The initial uptake of MoO2Cl2 after the inhibitor (dimethylamino)trimethylsilane (100 Pa; a layer with a one-molecule gap in each cell wherever it stays) on Si(100)-(2×1), with one OH and one H on each dimer, and every OH on the same side of the row versus amorphous HfO2 with 6.7 OH per nm² (under 10 Pa of precursor) was studied in transition-state theory on optB88-vdW//r2SCAN+rVV10 (no better than guessing on published processes) (remark: r2SCAN+rVV10 missed its lab check on sticking probabilities; first steps on ideal surfaces, not a film's selectivity; one patch of a glass that a learned potential made; this approach missed its lab check on selectivity; uptake on hydroxylated Si is rough), where its log10 of the uptake rate on hydroxylated Si over that on HfO2 (250 °C) equals -4.7.